Computed values

| Crystal | Symmetry | Theory | Mean atomic volume [Å³ per atom] |
|---|---|---|---|
| AuCrO$_2$ | C2/m | LDA | 11.1 |